When a NaCl-type MgO–BeO superlattice with (111) orientation (alternating 2 and 1 cation planes, zero stress) is calculated with HSE06 on r²SCAN+rVV10 geometries (remark: not checked against measurements; the rock-salt cell is probably only metastable; the rock-salt cell is far from its ideal form), the ΔE vs. 0.667 rocksalt MgO + 0.333 wurtzite BeO is 339.1 meV per formula unit.